1. Y2TeSe2 (Immm), interstitial Se: HSE06 hybrid DFT transition level above valence band (+3/0) 0.14 eV, transition level below conduction band (+3/0) 2.00 eV, transition level above valence band (0/-1) 1.94 eV, transition level below conduction band (0/-1) 0.20 eV, transition level above valence band (-1/-2) 2.09 eV, transition level below conduction band (-1/-2) 0.05 eV
2. CaMg2As2 (P-3m1), O on As's site: r²SCAN with HSE06 band edges emission width at 300 K (hole capture at charge 0) 0.38 eV
3. cubic K2Sn2O3(211) surface, top layer O (out of KSnO), then Sn, from the bulk band edges: r2SCAN meta-GGA ionization potential 3.25 eV
4. Zr6RhTe2 (P-62m), isolated Al impurity: r2SCAN meta-GGA (remark: it replaces Te; with a chemical potential of -2.42 eV for the replaced atom) heat of solution from its element -1.46 eV
5. LuNi4B (P6/mmm), isolated Te impurity: r2SCAN meta-GGA (remark: it replaces Ni; with a chemical potential of -0.3 eV for the replaced atom) heat of solution from its element -0.09 eV
6. palmierite-type Sr3V2O8(01-15) surface, top layer O, then 2 O: r2SCAN meta-GGA outer atoms move out from slab middle (O) 0.04 Å
7. MgHg2S3 (Imm2), mercury-on-sulfur antisite defect (Hg_S), 4d position, fractional coordinates 0, 0.16, 0.25, optimal growth conditions for forming this defect: r²SCAN+rVV10 with HSE06 band edges (remark: From another starting structure this defect rearranged the whole cell, so a lower form exists, its energies are upper limits, and its levels may be wrong) formation energy with Fermi level at valence band top (charge +2) -0.69 eV, formation energy with Fermi level at valence band top (charge 0) 2.09 eV, formation energy with Fermi level at valence band top (charge -1) 4.18 eV, formation energy with Fermi level at valence band top (charge -2) 5.95 eV
8. Al2GeS (I-42d), (001) surface, ending in half a plane of Al over GeS, from the bulk band edges: r2SCAN meta-GGA electron affinity 4.36 eV
9. DyBi2O4I (P4/mmm), tellurium atom occupying an iodine lattice site (Te_I), in the growth environment that most promotes this defect: r²SCAN with HSE06 band edges formation energy with Fermi level in mid gap 0.32 eV
10. L10 CoPt (P4/mmm), isolated Al impurity: r2SCAN meta-GGA (remark: it replaces Co; with a chemical potential of -0.1 eV for the replaced atom) heat of solution from its element -2.12 eV
11. ordered CdSe0.75S0.25 (Pmn2_1), hydrogen at an interstitial site (H_i): r²SCAN+rVV10 with HSE06 band edges (remark: further charges may be stable) transition level above valence band (+1/-1) 1.66 eV, transition level below conduction band (+1/-1) 0.07 eV
12. rhombohedral LaOF (R-3m), sulfur atom occupying a fluorine lattice site (S_F), in the growth environment that most promotes this defect: r²SCAN with HSE06 band edges (remark: further charges may be stable) formation energy with Fermi level in mid gap 1.79 eV